{"compound": "AlCuNiRu", "space_group": "P4mm, #99", "method": "DFT-PBE", "density of states within about 0.2 eV of the Fermi level [states/eV per atom]": 0.975, "mean Fermi velocity [10⁵ m/s]": 2.618}